First-principles data

Formula	System	Method	Remark	log10(reaction probability per collision from the gas) at 300 °C, site blocking by the layer ignored
the reaction N2H4* → 2 NH2* on Ru(0001) precovered with 3.1 Me-amd per nm²	1.59 nm² cell, Me-amd: N,N'-dimethylacetamidinate	harmonic transition-state theory on RPBE//rev-vdW-DF2	any barrier to entering the layer is left out	-15.5